- OH-terminated α-cristobalite SiO₂(101) with 4.9 single Si-OH groups per nm², band of the antisymmetric C-H stretch of CH2 bonded to C and O (3 modes per cell) at the reacting site after the step O-H* + Hf(OEt)4 → O-Hf(OEt)3* + EtOH, 1.6 nm² cell: r²SCAN+rVV10 (remark: the product may have lower forms) average bond length for the stretching mode 1.098 Å, bond-parallel Cartesian force constant k_∥ between the two bonded atoms 28.4 eV/Å²